Simulation summary

adsorbed Cl atom on Si-terminated tetragonal WSi2(112) in the presence of preadsorbed W (18.5 atoms nm⁻²), periodic surface cell of 1.24 square nanometres by rev-vdW-DF2 (remark: the layer is metastable) => adsorbate net charge from Bader charge analysis -0.60 e, change in work function due to adsorption 0.07 eV, highest harmonic wavenumber of the adsorbate 266 cm-1
gas-phase dissociative ionization e⁻ + Cr(CO)4(PMe3) → Cr(CO)3(PMe3) + CO⁺ + 2 e⁻ by r2SCAN-D4//ωB97X-D3(BJ) (remark: not checked against measurements) => thermodynamic threshold (T = 0 K) 15.82 eV
α-Al2O3 (R-3c, no. 167), Ge replacing Al, overall spin moment 0 μB when the defect charge is +1, 1 μB when it is 0 by HSE06 hybrid DFT (remark: one charge is never the lowest (negative U); from an extrapolated curve; such barriers missed their lab check, and real ones can be far lower) => classical electron-capture energy barrier from the crossing of the configuration-coordinate curves, initial charge +1 0.01 eV
Pt3Ti (Pm-3m), cleavage on the (100) plane, L12 structure, cut between atomic planes 1.96 Å apart, with Pt and Ti outermost on one side and Pt on the other by r2SCAN meta-GGA => energy per unit area to pull the two half-crystals rigidly apart by 0.15 Å 0.146 J/m², energy per unit area to pull the two half-crystals rigidly apart by 0.3 Å 0.504 J/m², energy per unit area to pull the two half-crystals rigidly apart by 0.45 Å 0.978 J/m², energy per unit area to pull the two half-crystals rigidly apart by 0.6 Å 1.497 J/m², energy per unit area to pull the two half-crystals rigidly apart by 0.8 Å 2.179 J/m², energy per unit area to pull the two half-crystals rigidly apart by 1.05 Å 2.925 J/m²
Au (Fm-3m), free-standing 1.19 nm thick (111) film, 5 atomic layers, with 6.8 N atoms/nm² adsorbed in an ordered layer on the top face by PBEsol + non-self-consistent spin-orbit coupling on rescaled r2SCAN geometries => density of states at the Fermi energy per conductor atom 0.339 states/(eV atom)
ZnO, layered hexagonal, buckling suppressed by constraint, Be dopant on 8.33% of cation sites, in-plane cell vectors of the wurtzite phase's (0001) plane scaled by -3% biaxial strain, one special quasi-random Zn44Be4O48 cell by r2SCAN+rVV10 (remark: not checked against measurements) => total energy relative to the wurtzite-structure film 353.2 meV per formula unit
amorphous SiO2 with 4.1 OH per nm², band of the wag of CH2 bonded to C and Si (mixed with the rock of CH3 bonded to C; one mode per cell) at the reacting site before the step O-H* + O-Si(nPr)Cl2* → (O)2Si(nPr)Cl* + HCl (earlier: Si(nPr)Cl3 binds at O-H and loses Cl as HCl), 1.5 nm² cell by rev-vdW-DF2 (remark: not checked against measurements; one small patch, and a learned potential made the glass) => surface-normal component of the infrared intensity per cell 0.8 km/mol
reaction Ir(MeCp)(chd)* → Ir(chd)* + (MeCp)* on Ir(111) precovered with 5.6 CO per nm², 1.61 nm² cell, chd: 1,3-cyclohexadiene by r2SCAN+rVV10//rev-vdW-DF2 (remark: the same calculation in rev-vdW-DF2 missed its lab check on clean surfaces' barriers; DFT didn't follow the whole path) => Ea of the reverse step, with the products adsorbed apart as the reference 3.85 eV
beta-Ga2O3 (C2/m), N on O's site next to a vacancy of O, on the O site with 4 Ga neighbours at a mean 2.01 Å and the O site with 3 Ga neighbours at a mean 1.87 Å, net spin 1 μB at charge 0 and 0 μB at charge -1, in a metastable form at charge 0 by DD-r2SCAN (remark: one charge is never the lowest (negative U); the host also self-traps holes; from an extrapolated curve; such barriers missed their lab check, and real ones can be far lower) => classical hole capture barrier at charge -1 from the configuration coordinate diagram 0.93 eV
reaction MoOCl4(g) + 7/3 SiH3CH3(g) → MoSi2(s) + 1/3 SiCl3CH3(g) + CO(g) + 3 H2(g) + CH4(g) + 3 HCl(g) by rev-vdW-DF2 (remark: this method missed its lab check, putting depositions too far uphill) => E_elec(products) − E_elec(reactants) 0.37 eV, Gibbs free energy change at 200 °C for gaseous reactants and products each at 1 bar -2.73 eV, Gibbs free energy change at 300 °C for gaseous reactants and products each at 1 bar -3.30 eV, Gibbs free energy change at 400 °C for gaseous reactants and products each at 1 bar -3.87 eV
the aqueous cleavage of the Si-O bond of Si(OSiH3)F2-OSiH3 (a cluster model of SiO2) by HF2⁻, 1 further explicit water, etchant at 1 mol/L, an alternative to the lowest path found, associative path by LC-ωPBE-D3(BJ)/SMD//B3LYP-D4 (remark: this method missed its lab check; with so few waters the barrier may be far off) => maximum Gibbs energy rise from the reactants or any minimum to a later transition state at 25 °C 47.8 kJ mol⁻¹
reactant complex of the gas-phase ligand exchange Ni(tmeda)Cl2 + SiH2I2 → Ni(tmeda)ClI + SiH2ClI, triplet; tmeda: tetramethylethylenediamine by PBE0-D3(BJ)//ωB97X-D3(BJ) (ωB97X-V for some structures) (remark: not checked against measurements) => enthalpy relative to the separated reactants at 298 K -31.6 kJ mol⁻¹
clean rutile GeO2(110) surface, top Ge atom (originally bonded to 5 O) carrying 4 acac (the surface has 4 H on its O atoms), in-plane supercell area: 1.43 nm2 by r2SCAN+rVV10 (remark: crowded by its periodic images; sensitive to the slab's thickness) => Ge Bader charge 2.62 e, sum of the Bader charges of the ligands -2.47 e, outward shift of the Ge atom 3.47 Å, minimum Ge-surface bond length 1.93 Å, remaining surface coordination of the Ge atom, ligands excluded 1
gaseous GeCl2I, name: dichloroiodogermyl radical by binary-encounter-Bethe (BEB) theory on G0W0 levels//ωB97X-D3(BJ) (remark: not checked against measurements) => electron-impact TICS at 70 eV 15.5 Å², electron-impact TICS at 100 eV 14.4 Å², electron-impact TICS at 200 eV 10.7 Å², electron-impact TICS at 500 eV 5.92 Å², electron-impact TICS at 1000 eV 3.50 Å²
(0001) surface of β-Si3N4 with NH2 and NH coverages of 6.0 and 6.0 nm⁻², C atom (in a molecule with no bond to the surface; bonded to 3 H and C; one of 4 alike) of intact adsorbed Zr(NEtMe)4, adsorbed at a surface density of 0.67 × 10¹⁴ per cm² by PBEsol ΔSCF on r2SCAN+rVV10 geometries (remark: not checked against measurements) => ΔBE(C 1s) relative to the C bonded to 3 H and C in gaseous tetrakis(ethylmethylamino)zirconium -0.83 eV
Mo(110) (clean surface), surface Mo atom (bonded to 10 Mo, and to 2 O and Ru of the adsorbate; level with the adsorbate-free surface's top heavy atom) beside intact adsorbed Ru(acac)3, adsorbed at a surface density of 0.65 × 10¹⁴ per cm² by r2SCAN+rVV10 (remark: partly dissociated, with a bond stretched by over 18%; at best metastable, as a reacted form is lower) => length of the shortest molybdenum–molybdenum bond 2.68 Å, maximum bond distance r_max(Mo–Mo) 3.21 Å, length of the shortest molybdenum–oxygen bond to the adsorbate 2.09 Å, maximum Mo–O bond distance to the adsorbate 2.17 Å, bond length between surface Mo and adsorbate Ru 2.70 Å
amorphous In-Zn-O with In:Zn = 1:1, O atom (bonded to 2 In and 2 Zn; 2.78 Å from the defect) at interstitial H (charge -1; as H on metal; nearest metals Zn at 1.6 Å, In at 1.9 Å, Zn at 2.2 Å, In at 3.2 Å and In at 3.2 Å) by HSE06 on r2SCAN geometries (remark: such values missed their lab check; a learned potential made the glass; usually not the lowest form at this charge; the sign means little, as η is near 1) => nuclear quadrupole coupling constant C_Q of ¹⁷O -1.35 MHz
interstitial O near the interface of monoclinic HfO2(001) on amorphous SiO2, 2.2 Å into the monoclinic HfO2 from interface 1, bonded to 2 Hf + 1 O at charge +2, bonded to 2 Hf + 1 Si at charge -2 by HSE06 hybrid DFT (remark: one site in one model; the defect moves or rebonds away from this site; not converged with the cell's size; its depth differs with its charge; this method missed its lab check; includes rebonding) => configuration coordinate displacement ΔQ for the 0/-2 transition 24.0 amu^½ Å
gaseous CaCl2, name: calcium dichloride by binary-encounter-Bethe (BEB) theory on Hartree-Fock orbitals with an ωB97M-V threshold (remark: this method missed its lab check) => total electron-impact ionization cross section at the peak 10.2 Å²
anatase TiO2 supercell of 16 formula units with 1 Y and 1 P substituting for Ti, most favorable arrangement found, cell and ions relaxed, space group Pm, axes referred to ideal anatase, a ≤ b by r2SCAN+rVV10 (remark: not checked against measurements; includes local shifts around the defects) => average polar displacement of Ti along a 0.000 Å, site-averaged Ti polar displacement δb 0.004 Å, c component of the average Ti polar displacement 0.002 Å
Cu substituting for Si at the coincidence interface of tetragonal MoSi2(110) with β-Si3N4(0001), Γ = 1/0.53 atoms/nm², 3:1 interface supercell, twisted by 29.9°, Si3N4 lattice strained 3.1% and 2.8% by RPBE (remark: the same calculation in r2SCAN missed its lab check; an idealized interface, with no sites tried inside the Si3N4; the fracture surfaces are metastable) => change in ideal work of separation per segregant atom, Rice-Wang thermodynamic model, segregant on the MoSi2 fracture surface (negative if embrittling) -0.95 eV
gas-phase ligand exchange between Mo(CH3)3F3 and Al(CH3)3 to form Mo(CH3)4F2 and Al(CH3)2F by r2SCAN-D4//ωB97X-D3(BJ) (remark: not checked against measurements) => ΔrH(298 K) -65.3 kJ mol⁻¹
sinoite (N2OSi2), pair made of Al replacing Si and Al replacing Si, charge +1, spin 3/2, about C1 symmetry, nucleus: Al with 1 O at 1.67 Å and 3 N at 1.79 to 1.89 Å, part of the defect, 1.88 Å from the atom with the most spin by DD-PBE0 on HSE06 geometries (remark: the isotropic part lacks core polarization) => ²⁷Al Fermi contact coupling A_iso -16.4 MHz, axial part b of the aluminum-27 hyperfine interaction (A∥ = A_iso + 2b) 0.36 MHz
an O vacancy near the interface of SiO2 on Si0.75Ge0.25(001) strained to Si, 2.0 Å into the amorphous SiO2 from interface 1, total charge 0, reaction: Si-Si + HF → Si-F + H-Si by RPBE + transition-state theory with a kT/h prefactor (remark: one path at one site in one model; may include a change elsewhere in the stack; not checked against measurements) => base-10 logarithm of the zero-point-corrected forward rate in s⁻¹ at 125 °C 0.9, base-10 logarithm of the zero-point-corrected forward rate in s⁻¹ at 400 °C 6.0, log10(k_rev/s⁻¹) with zero-point energy correction at 125 °C -12.5, log10(k_rev/s⁻¹) with zero-point energy correction at 400 °C -1.9
Al3Nb (I4/mmm, no. 139), D022 structure, uniaxial tension along [100] at a constant hydrostatic pressure of 4 GPa, all other stress components relaxed, stress and strain measured from the hydrostatic state by r2SCAN meta-GGA => minimum eigenvalue of the acoustic tensor at 10% tensile strain 63.7 GPa, minimum eigenvalue of the acoustic tensor at 12.5% tensile strain 45.0 GPa
perovskite BaTiO3 with 6 Pb for Ba in 8 formula units, one quasi-random cell, stress-free, space group P4mm, pseudocubic axes a ≤ b ≤ c by PBEsol on r2SCAN+rVV10 geometries (remark: not checked against measurements) => average BEC of Ti along a 6.36 e, bb component of the Born effective charge tensor averaged over Ti sites 6.36 e, average dynamical effective charge of titanium in the c direction 5.20 e, average BEC of O along a -3.28 e, bb component of the Born effective charge tensor averaged over O sites -3.28 e, average dynamical effective charge of oxygen in the c direction -2.86 e
3C-SiC (F-43m), Mn on Si's site, 3C polytype, charge -2, spin 5/2, about Td symmetry, nucleus: Si with 4 C at 1.82 to 1.90 Å, 3.08 Å from the atom with the most spin, mean of 12 alike by r2SCAN on HSE06 geometries (remark: the isotropic part lacks core polarization) => isotropic part of the ²⁹Si hyperfine tensor -5.40 MHz, anisotropic part b of the silicon-29 hyperfine interaction (where A∥ = a + 2b) -0.36 MHz
amorphous phase of In-Ga-Zn-O with 2:3:1 cation stoichiometry, O atom (bonded to 1 In, 2 Ga and 1 Zn; to 1 In and 3 Ga without the defect; 2.70 Å from the defect) at interstitial H (charge -1; as a hydroxyl; nearest metals In at 2.6 Å, Ga at 2.8 Å, In at 2.9 Å, Ga at 3.0 Å and In at 3.1 Å) by HSE06 on r2SCAN geometries (remark: such values missed their lab check; a learned potential made the glass; metals trap two of the electrons, and in HSE06 such forms are almost never as stable as charge +1; includes a lasting rearrangement of the glass) => nuclear quadrupole coupling constant C_Q of ¹⁷O 5.75 MHz
wurtzite AlN (P6_3mc, no. 186), pair made of Zr replacing Al and a N self-interstitial, charge 0, atom: Al with 5 N at 1.90 to 1.93 Å, 1.9 Å from the defect by HSE06 ΔSCF on r2SCAN geometries (remark: such values missed their lab check, which had only other elements) => Al 2p core-level shift relative to the perfect crystal -0.18 eV
Ti5Si3 (P63/mcm), K migration by the vacancy mechanism, on Ti's site, paired with a vacancy of Ti by PBEsol on r2SCAN geometries (remark: not checked against measurements) => Eb(solute–vacancy), with Eb > 0 for attraction 0.47 eV
zinc-blende GaP, P-on-Ga antisite defect, charge -1, spin 1/2, about C3v symmetry, nucleus: P with 3 Ga at 2.32 Å, 3.2 Å from the atom with the most spin by r2SCAN on HSE06 geometries (remark: the isotropic part lacks core polarization) => isotropic component of the phosphorus-31 hyperfine tensor 41.0 MHz, dipolar ³¹P hyperfine coupling T (A∥ = A_iso + 2T) 5.16 MHz
interstitial Mn atom in organosilicate glass (SiCOH) with 25% CH2 bridges, charge state q = 0, arithmetic mean over cells by HSE06 on r2SCAN geometries (remark: not checked against measurements; the glass is a bond-switching model; a lower path may be missing) => migration barrier over 10 Å from the lowest-energy site 2.48 eV